DFT results

Formula & Case & Functional & Remark & ¹⁷O a$_{iso}$ [MHz] & Smallest-magnitude ¹⁷O A-tensor principal component [MHz] & ¹⁷O hyperfine tensor eigenvalue of second-largest magnitude [MHz] & Largest-magnitude principal component of the oxygen-17 hyperfine interaction [MHz] \\
\hline
amorphous indium gallium oxide with an atomic In:Ga ratio of 1:1 & O atom (neighbours In at 2.16 Å (which has 5 O), In at 2.17 Å (4 O), In at 2.31 Å (6 O), In at 2.48 Å (6 O); 2.54 Å from the defect) at an O vacancy (charge +1; the missing O was bonded to 3 In; nearest metals In at 2.0 Å, In at 2.0 Å, In at 2.4 Å, Ga at 3.2 Å and In at 3.5 Å) & r2SCAN & not checked against measurements; a learned potential made the glass; this form is never the stable one in HSE06 & -72.3 & -62.4 & -63.3 & -91.3 \\